crystal & space group & case & functional & remark & defect formation energy [eV] \\
\hline
CaAgAs & P31m & Vac$_{Ca}^{0}$, pure-element reservoirs, 27-atom supercell & LAK & doubtful: it includes the strain energy of another functional's geometry & 3.4 \\